At the PBE+U level, Pd2CrO4 (space group Fd-3m) shows a magnetic moment of 0.00 μB per atom.
At the AM05 level, In2GaBAs4 (space group I-4, no. 82) shows an electron effective mass of 0.04 electron masses.